PBE0-D3(BJ)//ωB97X-D3(BJ) run on gaseous Mo(allyl)2, name: bis(allyl)molybdenum (remark: not checked against measurements; a ground state's spin is unsure) finished: vertical ionization potential = 6.73 eV, adiabatic ionisation energy = 6.23 eV, vertical EA = 0.24 eV, adiabatic electron affinity (AEA) = 0.78 eV, vertical detachment energy of the anion = 1.27 eV
a mean-field microkinetic model on optB88-vdW//rev-vdW-DF2 (worse than guessing on published processes) run on thermal ALD of Ru on Ru(0001) from Ru(PhEt)(chd), then NH3, then H2, doses: 10 Pa for 2 s then 100 Pa for 10 s then 100 Pa for 10 s, with 5 s purges, PhEt: ethylbenzene, chd: 1,3-cyclohexadiene (remark: this model missed its lab check; the model has no sink for the precursor's carbon, so any that stays limits growth; self-limited growth, with solid C favoured) finished: net areal density of Ru atoms added per cycle at 300 °C = 0.19 atoms/nm², net areal density of Ru atoms added per cycle at 400 °C = 0.69 atoms/nm²
DFT (r2SCAN) run on cubic germanium (Fd-3m), Cu dopant on the Ge lattice site at the Shockley partial with 30° between its line and Burgers vector, Burgers vector 1/6⟨112⟩, line along ⟨110⟩, glide plane (111), core structure: glide set, with its core atoms paired along the line, one defect per 16.1 Å of line (remark: not checked against measurements) finished: Fermi level above the bulk VBM at which the defect in the bulk changes between charge states 0 and -1 = 0.06 eV, Fermi level above the bulk VBM at which the defect in the bulk changes between charge states -1 and -2 = 0.25 eV
r2SCAN-D4/SMD//B3LYP-D4 with no outer waters run on aqueous conversion of [Ge(H2O)4]²⁺ (distorted seesaw, singlet) to [Ge(H2O)5]²⁺ (square pyramidal, singlet), equation balanced using liquid H2O (remark: not checked against measurements) finished: standard free energy change ΔG° at 25 °C = 7.6 kJ mol⁻¹
scalar-relativistic r2SCAN run on an isolated pair of neutral Se and Kr atoms, lowest electronic state found, spin-unrestricted finished: spin-squared expectation value ⟨S²⟩ at 0.3 Å = 2.00, spin-squared expectation value ⟨S²⟩ at 0.35 Å = 2.00, spin-squared expectation value ⟨S²⟩ at 0.4 Å = 2.01, spin-squared expectation value ⟨S²⟩ at 0.45 Å = 2.01, spin-squared expectation value ⟨S²⟩ at 0.5 Å = 2.01, spin-squared expectation value ⟨S²⟩ at 0.6 Å = 6.01
harmonic transition-state theory on RPBE//rev-vdW-DF2 run on decomposition of surface-bound CH3CHC(O)CCHCHC to surface-bound CH3CC(O)CCHCHC and hydrogen adatom on Ir(111) finished: log10 k_fwd (s⁻¹) at 200 °C = 10.2, log10 k_fwd (s⁻¹) at 300 °C = 10.8, log10 k_fwd (s⁻¹) at 400 °C = 11.2, log₁₀(k_−1/s⁻¹), reverse step, per site with θ = 1 for each reacting adsorbate, T = 300 °C = 8.9
HSE06 (partly with r2SCAN force constants) + T-matrix and Boltzmann transport run on zinc-blende boron monophosphide (F-43m), Ta-for-B substitution, 1E20 defects/cm3 of charge +2, Ta relaxes away from the ideal site, phonon scattering by carriers not included (remark: the same calculation in r2SCAN missed its lab check on dopants that give free carriers; from a small supercell, whose images affect the defect strongly) finished: mean inverse phonon lifetime at 1.5 THz from the defect mass difference alone = 1.4 ns⁻¹, mean inverse phonon lifetime at 2 THz from the defect mass difference alone = 6.1 ns⁻¹, mean inverse phonon lifetime at 3 THz from the defect mass difference alone = 130 ns⁻¹, mean inverse phonon lifetime at 4 THz from the defect mass difference alone = 720 ns⁻¹, mean inverse phonon lifetime at 6 THz from the defect mass difference alone = 80 ns⁻¹, mean inverse phonon lifetime at 8 THz from the defect mass difference alone = 71 ns⁻¹
hybrid DFT (HSE06) run on a C dangling bond (backed by three Si, a C adatom over a second-layer C) near the interface of nitrided SiO2 on the polar faces of 4H-SiC, 0.4 Å into the amorphous SiO2 from interface 1, the Si face, (0001), of 4H-SiC against nitrided SiO2 (remark: one site in one model; one charge is only metastable; this method missed its lab check) finished: E(0/-1) − E_V in terms of the 4H-SiC valence band edge = 3.19 eV, 0/-1 defect level measured down from the conduction-band bottom of 4H-SiC = -0.06 eV, 0/-1 trap level above the valence band edge of amorphous SiO2 = 5.75 eV, thermodynamic transition level (0/-1), energy below the conduction band minimum of amorphous SiO2 = 1.72 eV